1. Al<sub>2</sub>SbAs (space group P-4m2, #115), O in an interstitial position (O<sub>i</sub>), alloy with an ordered atomic arrangement: G0W0@r²SCAN + r²SCAN+rVV10 relaxation energies (remark: a lower state may be missing; spin-orbit coupling matters here, and is left out; not converged with the cell's size; not checked against measurements) (-/2-) double acceptor level above the valence band 0.95 eV
2. HZO (space group Pc, #7), Hf-site vacancy (VHf), total spin moment of 0 μB in the -2 charge state and 1 μB in the -3 charge state, with a metastable structure in the -3 charge state: DFT-HSE06 (remark: one charge is never the lowest (negative U)) (2-/3-) triple acceptor level above the valence band 2.17 eV, (2-/3-) triple acceptor level below the conduction band 3.45 eV
3. monoclinic ZrO2 (space group P21/c), Sr on Zr's site, net spin 0 μB at charge 0 and 1 μB at charge -1, in a metastable form at charge 0: DFT-HSE06 (remark: one charge is never the lowest (negative U)) (0/-) acceptor level above the valence band 1.36 eV, (0/-) acceptor level below the conduction band 3.93 eV
4. diamond (carbon), divacancy (V2) (VC–VC), N↑ − N↓ equivalent to 0 μB at q = +2 and 1 μB at q = +1: DD-r²SCAN (2+/+) double donor level above the valence band 0.18 eV, (2+/+) double donor level below the conduction band 5.40 eV
5. calcium fluoride (space group Fm-3m, #225), Pt in an interstitial position (Pt<sub>i</sub>): DFT-HSE06 (remark: a lower state may be missing; the guest may have taken a host atom's site; spin-orbit coupling matters here, and is left out; less sure for a partly filled d or f shell; a charge may not be stable; the host's gap may be too narrow; this method missed its lab check) (3+/2+) triple donor level above the valence band 2.29 eV, (3+/2+) triple donor level below the conduction band 7.15 eV
6. platinum interstitial in hydrogenated SiCN glass, 39 at.% hydrogen, mean over the most stable site of each cell: DFT-r2SCAN (remark: not checked against measurements; the glass is a bond-switching model) (2+/0) transition level above the valence band 0.42 eV, (0/-) acceptor level above the valence band 3.05 eV
7. GeAsSe (space group Pnna, #52), Si in an interstitial position (Si<sub>i</sub>): DD-RSH-CAM (remark: a lower state may be missing; a charge may not be stable; this method missed its lab check) (4+/2+) transition level above the valence band 0.13 eV
8. Ga3AlP4 (space group P-43m), Ir on Ga's site, an ordered alloy: DD-RSH-CAM (remark: spin-orbit coupling matters here, and is left out; less sure for a partly filled d or f shell; a lower state may be missing) (+/0) donor level above the valence band 0.75 eV, (+/0) donor level below the conduction band 1.62 eV, (0/-) acceptor level above the valence band 1.38 eV, (0/-) acceptor level below the conduction band 0.99 eV
9. amorphous indium zinc oxide (In:Zn = 1:1 in atomic ratio) with interstitial oxygen, at a site where it rests at charge 0 as a peroxide ion, with O bonded to In at 2.19 Å, In at 2.23 Å, In at 2.30 Å, and O bonded to Zn at 1.99 Å, In at 2.27 Å: DFT-r2SCAN (remark: a learned potential made the glass; not checked against measurements, and a related check on crystals missed; a single hole may be bound too weakly; one site in one model; includes a lasting rearrangement of the glass) (-/2-) double acceptor level above the valence band 0.22 eV
10. bixbyite In2O3 (space group Ia-3), Zn on In's site, on the In site with 6 O neighbours at a mean 2.19 Å, net spin 1 μB at charge 0 and 0 μB at charge -1, in a metastable form at charge 0: HISS (remark: the same atoms are lower as another defect; this method missed its lab check) (0/-) acceptor level above the valence band 1.24 eV, (0/-) acceptor level below the conduction band 2.31 eV
11. rhombohedral bismuth(III) selenide, Mg in an interstitial position (Mg<sub>i</sub>): DD-RSH-CAM + a hydrogenic model with r²SCAN's band mass (remark: a lower state may be missing; spin-orbit coupling matters here, and is left out; this method missed its lab check) (2+/+) double donor level above the valence band 0.75 eV, (2+/+) double donor level below the conduction band 0.00 eV, (+/0) donor level above the valence band 0.75 eV, (+/0) donor level below the conduction band 0.00 eV
12. sapphire (aluminum oxide), vacancy–Ge defect pair (VO–GeAl), N↑ − N↓ equivalent to 1 μB at q = -2 and 0 μB at q = -3: DFT-r2SCAN (remark: the same atoms are lower as another defect; this method missed its lab check) (2-/3-) triple acceptor level above the valence band 6.29 eV, (2-/3-) triple acceptor level below the conduction band 0.86 eV
13. zinc-blende GaAs (space group F-43m), C on As's site next to Ga on As's site, in its lowest form at each charge: DD-r²SCAN (remark: the spin is unsure) (0/-) acceptor level above the valence band 0.34 eV, shift per unit pressure of the (0/-1) defect level measured from the valence band edge, E<sub>T</sub> − E<sub>V</sub> -8 meV/GPa, pressure coefficient of E<sub>C</sub> − ε(0/-1) 122 meV/GPa
14. stibnite antimony sulfide (space group Pnma, #62), Nb substitutional on Sb (NbSb), 4c site, 5-fold coordinated by sulfur, average site–S distance 2.70 Å: DD-RSH-CAM (remark: less sure for a partly filled d or f shell; a charge may not be stable; the carriers may be the host's own) (2-/4-) transition level above the valence band 1.63 eV, (2-/4-) transition level below the conduction band 0.18 eV
15. added Co atom in a-Y<sub>2</sub>O<sub>3</sub>, mean over the most stable site of each cell: DFT-r2SCAN (remark: not checked against measurements; a learned potential made the glass) (3+/2+) triple donor level above the valence band 0.98 eV, (2+/+) double donor level above the valence band 2.00 eV, (+/0) donor level above the valence band 3.20 eV
16. rhombohedral perovskite LAO, H–Mg defect pair (H<sub>i</sub>–Mg<sub>Al</sub>), lowest formation energy configuration for each q: DD-r²SCAN (remark: not checked against measurements) (0/2-) transition level above the valence band 4.97 eV
17. added Mo atom in a-Y<sub>2</sub>O<sub>3</sub>, mean over the most stable site of each cell: r²SCAN+rVV10 on r²SCAN geometries (remark: not checked against measurements; a learned potential made the glass; charge or spin leaves the guest in some cells) (+/0) donor level above the valence band 3.47 eV
18. orthorhombic antimony triselenide (space group Pnma, #62), Sn substitutional on Sb (SnSb), 4c site, 5-fold coordinated by selenium, average site–Se distance 2.84 Å: DFT-HSE06 (remark: not checked against measurements) (+/-) transition level above the valence band 0.50 eV, (+/-) transition level below the conduction band 0.94 eV
19. h-BN (space group P63/mmc), Mg on B's site, net spin 2 μB at charge +1 and 1 μB at charge 0: DD-r²SCAN (remark: it has rearranged away from the named sites) (+/0) donor level above the valence band 1.54 eV, (+/0) donor level below the conduction band 5.20 eV
20. AlGaSb<sub>2</sub> (space group P-4m2, #115), N in an interstitial position (N<sub>i</sub>), alloy with an ordered atomic arrangement: r²SCAN+rVV10 with HSE06 band edges (remark: a lower state may be missing; spin-orbit coupling matters here, and is left out) (0/-) acceptor level above the valence band 0.63 eV, (0/-) acceptor level below the conduction band 0.46 eV
21. argutite (germania), vacancy–Ga defect pair (VO–GaGe), lowest formation energy configuration for each q: DD-r²SCAN (remark: its two charges lie on unlike sites or axes; not checked against measurements) (+/-) transition level above the valence band 3.67 eV, shift per unit pressure of the (+1/-1) defect level measured from the valence band edge, E<sub>T</sub> − E<sub>V</sub> -1 meV/GPa, pressure coefficient of E<sub>C</sub> − ε(+1/-1) 53 meV/GPa
22. Zn<sub>7</sub>MgSe<sub>8</sub> (space group F-43m, #216), Gd substitutional on Zn (GdZn), ordered compound, not a random alloy, Wyckoff site 4b, 4 × Se at d<sub>avg</sub> = 2.47 Å: DD-RSH-CAM + a hydrogenic model with r²SCAN's band mass (remark: this method missed its lab check; 4f levels left out) (+/0) donor level above the valence band 3.18 eV, (+/0) donor level below the conduction band 0.02 eV
23. hexagonal lanthana, N substitutional on O (NO), N↑ − N↓ equivalent to 1 μB at q = +2 and 0 μB at q = +1: HISS (remark: one charge is never the lowest (negative U); this method missed its lab check) (2+/+) double donor level above the valence band 2.66 eV, (2+/+) double donor level below the conduction band 3.23 eV
24. Co_i in Si-rich a-SiN:H with 13 at.% H, mean over the most stable site of each cell: PBEsol on r²SCAN geometries (remark: not checked against measurements; the glass is a bond-switching model; this method may prefer other sites; charge or spin leaves the guest in some cells; inside a band) (2+/+) double donor level above the valence band -0.52 eV
25. amorphous SiO<sub>2</sub> (densified) containing one interstitial In atom, mean over the most stable site of each cell: PBEsol on r²SCAN geometries (remark: not checked against measurements; the glass is a bond-switching model) (3+/+) transition level above the valence band 0.39 eV, (+/0) donor level above the valence band 4.76 eV
26. rutile MgF2 (space group P42/mnm), Rh on Mg's site: DD-RSH-CAM (remark: less sure for a partly filled d or f shell; the carriers may be the host's own; a charge may not be stable; the host's gap may be too wide) (2+/+) double donor level above the valence band 3.47 eV, (2+/+) double donor level below the conduction band 10.74 eV
27. zeta-niobium(V) oxide, Pb substitutional on Nb (PbNb): DD-RSH-CAM (remark: spin-orbit coupling matters here, and is left out; this method missed its lab check) (-/3-) transition level above the valence band 3.79 eV, (-/3-) transition level below the conduction band 1.02 eV
28. Al<sub>3</sub>InP<sub>4</sub> (space group P-43m, #215), Au substitutional on In (AuIn), alloy with an ordered atomic arrangement: DD-RSH-CAM (remark: spin-orbit coupling matters here, and is left out; less sure for a partly filled d or f shell) (+/0) donor level above the valence band 0.36 eV, (+/0) donor level below the conduction band 2.18 eV, (0/-) acceptor level above the valence band 1.01 eV, (0/-) acceptor level below the conduction band 1.54 eV, (-/2-) double acceptor level above the valence band 1.42 eV, (-/2-) double acceptor level below the conduction band 1.12 eV
29. ferroelectric lithium tantalate (space group R3c, #161), Pd in an interstitial position (Pd<sub>i</sub>): G0W0@r²SCAN + r²SCAN relaxation energies (remark: a lower state may be missing; less sure for a partly filled d or f shell; an unsure finite-size correction; a charge may not be stable; the host's gap is unsure; the guest may have taken a host atom's site; not converged with the cell's size; not checked against measurements) (4+/3+) transition level above the valence band 2.38 eV
30. 4H-SiC (space group P63mc), Mg on Si's site next to P on C's site, on the quasi-cubic site of C and the quasi-cubic site of Si, net spin 1 μB at charge 0 and 0 μB at charge -1: HISS (remark: this method missed its lab check) (0/-) acceptor level above the valence band 1.13 eV, (0/-) acceptor level below the conduction band 2.55 eV
31. zinc(II) selenide, Gd substitutional on Zn (GdZn): r²SCAN with HSE06 band edges + a hydrogenic model with r²SCAN's band mass (remark: the host's gap may be too narrow; this method missed its lab check; 4f levels left out) (+/0) donor level above the valence band 2.40 eV, (+/0) donor level below the conduction band 0.02 eV
32. gallium(III) nitride, N–Si defect pair (N<sub>i</sub>–Si<sub>Ga</sub>), lowest formation energy configuration for each q: DFT-HSE06 (remark: not checked against measurements) (+/0) donor level above the valence band 1.79 eV, shift per unit pressure of the (+1/0) defect level measured from the valence band edge, E<sub>T</sub> − E<sub>V</sub> -4 meV/GPa, pressure coefficient of E<sub>C</sub> − ε(+1/0) 42 meV/GPa